According to r2SCAN+rVV10, the reaction Ru(tmm)(CO)3 → C7H5O3Ru* + H* (by C-H scission; Ru(tmm)(CO)3 = tricarbonyl(trimethylenemethane)ruthenium) at a full inhibitor layer of 3-hexyne (bound by hexyne → C6H9* + ½ H2; 3.3 per nm²), less one molecule per cell, on clean Mo(110) (supercell area of 1.54 nm²) (remark: an unconfirmed saddle) has a qB(reacting Mo, TS) from Bader charge analysis of 0.12 e, a qB(reacting C, TS) from Bader charge analysis of -0.55 e and a qB(reacting H, TS) from Bader charge analysis of -0.13 e.